Simulation summary

Calculations on *SiCl3N(C(CH3)(NCH3))(CH3) → *Me-amd + *SiCl3 on CoSi(100) (Co/Si-term.) (Me-amd: N,N'-dimethylacetamidinate) with r2SCAN+rVV10//rev-vdW-DF2 (remark: the same calculation in rev-vdW-DF2 missed its lab check; a lower, chelated state may have been missed; DFT didn't follow the whole path; the slab's lower magnetic state isn't used) yield an Ea from the adsorbed reactant of 0.24 eV.

With HSE06-D3(BJ)//r2SCAN+rVV10, we obtain for the reaction O-H* + MoOCl4 → O-MoOCl3* + HCl (first ligand exchange) on α-cristobalite SiO2(101) surface with a single-silanol density of 4.9 nm⁻² (1.63 nm² cell) (remark: r2SCAN+rVV10 missed its lab check on barriers) an activation barrier relative to the adsorbed state of 0.59 eV, an ETS relative to separated reactants of -0.41 eV, a reverse activation energy from the adsorbed products of 0.49 eV and an overall energy barrier including desorption (largest rise from any state to a later one) of 0.75 eV.

Calculations on the gas-phase ligand exchange Nb((CH3)3CN)(N(CH3)2)3 + Al(CH3)3 → Nb((CH3)3CN)(N(CH3)2)2(CH3) + Al(N(CH3)2)(CH3)2 with ωB97X-D3(BJ) yield an entropy of reaction at 298 K and 1 bar of 10.8 J/(mol K) and a ΔZPE_rxn of 2.2 kJ/mol.

With LAK on r2SCAN geometries, we obtain for an H atom (neighbours Zn at 1.68 Å (which has 4 O), Ga at 1.99 Å (4 O); nearest O at 2.15 and 2.41 Å) with the most spin in its sphere at interstitial H (charge 0; as H on metal; nearest metals Zn at 1.7 Å, Ga at 2.0 Å, In at 2.9 Å, In at 3.0 Å and Ga at 3.2 Å) in amorphous indium gallium zinc oxide with an atomic ratio of In:Ga:Zn = 2:1:2 (remark: a learned potential made the glass; the structure isn't a minimum in HSE06; this form is never the stable one in HSE06) a ¹H isotropic hyperfine coupling constant of 759 MHz, a weakest principal hyperfine coupling to the hydrogen-1 nucleus of 756 MHz, a principal value of A(¹H) with the second-largest magnitude of 760 MHz and a principal value of A(¹H) with the largest magnitude of 762 MHz.